Computed values

When an In atom (bonded to 6 O; 3.53 Å from the defect) at an O vacancy holding one H (charge -1; as H on metal; the missing O was bonded to 3 In and 1 Ga; nearest metals In at 1.6 Å, In at 1.8 Å, In at 2.2 Å, Zn at 3.5 Å and Ga at 3.6 Å) in amorphous InGaZnO$_{4}$ (a-InGaZnO$_{4}$) is calculated with r2SCAN (remark: such values missed their lab check, which had only other elements; a learned potential made the glass; metals trap two of the electrons, and in HSE06 such forms are almost never as stable as charge +1), the ¹¹⁵In NQCC (C_Q) is 269 MHz and the η (EFG) is 0.73.